Simulation summary

According to rVV10, NbSnS4 [P-6m2] has a mean density of states in a window of roughly ±0.2 eV centred on E_F of 0.601 states/eV per atom.

At the DFT (PBE) level, NiAs-type BiPt shows a mean density of states in a window of roughly ±0.2 eV centred on E_F of 0.490 states/eV per atom.